First-principles data

## (001)-oriented Bi8PdO8Br12 surface (C2/m)
r2SCAN+rVV10 results
remark: may be polar
γ_surf: 0.25 J/m²

## Na2LaNdTe4 (Cm), (31-1) surface
r2SCAN meta-GGA results
γ_surf: 0.33 J/m²

## (110)-oriented YPd4Cu6Au2 surface (Immm)
r2SCAN meta-GGA results
γ_surf: 1.46 J/m²

## (110)-oriented Re17OsGeAs41 surface (Cm)
r2SCAN+rVV10 results
γ_surf: 1.15 J/m²

## (211)-oriented Heusler Co2VAl surface
r2SCAN meta-GGA results
γ_surf: 3.04 J/m²

## (100)-oriented Ni6SnSb surface (Pmm2), treated as non-magnetic
r2SCAN meta-GGA results
γ_surf: 1.44 J/m²

## In2Cr3O12 (P21/c), (001) surface, no spin
r2SCAN meta-GGA results
γ_surf: 0.40 J/m²

## (111)-oriented Ba7YF17 surface (F-43m)
r2SCAN meta-GGA results
γ_surf: 0.39 J/m²

## (10-11)-oriented Ti3Cr2Ge3 surface (P63/mcm)
r2SCAN meta-GGA results
γ_surf: 1.81 J/m²

## DyScS3 (Pnma), (001) surface
r2SCAN+rVV10 results
γ_surf: 1.04 J/m²

## MgGaBO4 (Imma), (010) surface
r2SCAN meta-GGA results
remark: perhaps lowered by a distortion
γ_surf: 0.42 J/m²

## (210)-oriented MnPtI4 surface (P42/mcm)
r2SCAN+U+rVV10 results
remark: perhaps lowered by a distortion
γ_surf: 0.05 J/m²